Computed values

1. reaction Rh(Me-amd)(CO)2* → Rh(CO)2* + Me-amd* on Rh(111), Me-amd: N,N'-dimethylacetamidinate: rev-vdW-DF2 length of the breaking Rh-N bond in the transition state 2.07 Å, transition-state imaginary-mode wavenumber with immobile slab atoms, sign dropped 54 cm-1, q$_{Bader}$(ads) at the TS -0.45 e, ZPE correction to the forward barrier -0.02 eV